SrCa3Cu4 (P3m1) | DFT (PBEsol) | density of electronic states g(E) within roughly 0.4 eV on either side of the Fermi level: 0.611 states/eV per atom
ScMnSi (P4/nmm), (100) surface, 5.6 Å film | DFT (r2SCAN) | magnetic moment per atom: 0.68 μB/atom
orthorhombic TiWMoAl9 (Fmm2, #42), neutral vacant Al site (Va_Al) (next to 8 Al, 2 Mo and 2 W), periodic cell with 36 atoms | DFT (r2SCAN) | density of electronic states g(E) within roughly 0.4 eV on either side of the Fermi level: 0.240 states/eV per atom
Cu2ZnSiSe4 (Pmn21), Ge substituting for Zn, 1 in 4 | hybrid DFT (HSE06) | energy of substitution: 2.00 eV
trigonal MgCd5STe5 (P3m1, #156), Bi on the S site (Bi_S), site fraction 1/4 | DFT (r2SCAN) | total spin moment ms of the cell: 1 μB | maximum spin magnetic moment on a single atom: 0.305 μB
hexagonal Ag2V3S6Se (P-62m, #189) | SevenNet-0 (machine-learned potential) | volume per atom: 17.5 Å³ per atom
orthorhombic MgScNi(001) slab (Cmcm, #63), 9.4 Å thick film | r2SCAN+rVV10 | E_vac − EF: 3.58 eV
monoclinic ordered Si0.5Ge0.1Sn0.4 (C2, #5), Ga on the Si site (Ga_Si) (site 5 of 5), site fraction 1/15 | hybrid DFT (HSE06) | energy of substitution: 0.09 eV